Simulation summary

Crystal & Symmetry & Theory & DOS near EF (about ±0.2 eV) [states/eV per atom] \\
\hline
HfZrN2 & #129 & SCAN & 0.300 \\